{"compound": "AlB2-type TaB2", "space_group": "P6/mmm", "system": "(10-10)-plane biaxial strain: +1.2%", "method": "SCAN", "DOS within ~0.2 eV of E_F [states/eV per atom]": 0.336, "mean Fermi speed [10⁵ m/s]": 8.921, "strain energy E_s [meV/atom]": 5.038, "avg. in-plane stress (+ = tension) [GPa]": 7.681}
{"compound": "CoNiGeSi3", "space_group": "R3m", "system": "-0.8% [0001] uniaxial strain", "method": "DFT-LDA", "DOS within ~0.2 eV of E_F [states/eV per atom]": 0.194}